crystal, space group, theory, energy above the rivals' mixture by the RPA [meV per atom]
Pt2Ni4W3, "C2/m, no. 12", the RPA on the rivals' mixture (on r²SCAN's orbitals), 24